1. Nb11W (space group Cmmm): DFT-PBEsol electronic density of states near the Fermi level (within about 0.4 eV) 1.298 states/eV per atom, arithmetic mean of the Voigt and Reuss shear moduli 33.52 GPa, Hill-averaged Young's modulus 95.00 GPa, Poisson's ratio (Voigt–Reuss–Hill average) 0.417, longitudinal sound velocity vl (polycrystalline) 4.946 km s⁻¹, transverse sound velocity vt of the polycrystalline aggregate 1.865 km s⁻¹